Calculated properties

When an ordered monolayer of the alkyne C20H38 (R-C≡CH → RCC* + ½ H2, R = octadecyl) on bare (111)-oriented copper surface is calculated with optB88-vdW on rev-vdW-DF2 geometries (remark: not checked against measurements; a small difference, which magnifies errors), the reaction energy per added molecule (on going from 3.64 to 4.55 per nm², negative if favourable) is -2.6 eV and the reaction energy per added molecule (on going from 4.55 to 5.21 per nm², negative if favourable) is -2.6 eV.

We ran optB88-vdW on rev-vdW-DF2 geometries on an ordered monolayer of the thiol C6H6S (R-SH → RS* + H*, R = phenyl, H* on a surface anion) on pristine α-Al2O3(0001) (remark: not checked against measurements; a small difference, which magnifies errors) and found that its reaction energy per added molecule (on going from 2.56 to 3.41 per nm², negative if favourable) is -1.3 eV and its reaction energy per added molecule (on going from 3.41 to 5.11 per nm², negative if favourable) is -0.9 eV.

We ran optB88-vdW//r²SCAN+rVV10 on an inhibitor layer of benzaldehyde (bound by benzaldehyde → C7H5O* + ½ H2) on W (110), bare (in-plane cell area 1.48 nm²) (remark: r2SCAN+rVV10 missed its lab check on layers' densities and losses) and found that its reaction energy per added molecule (from 0 to 0.7 per nm²) is -3.33 eV, its reaction energy per added molecule (from 0.7 to 1.3 per nm²) is -3.45 eV, its reaction energy per added molecule (from 1.3 to 2 per nm²) is -2.94 eV and its reaction energy per added molecule (from 2 to 2.7 per nm²) is -1.24 eV.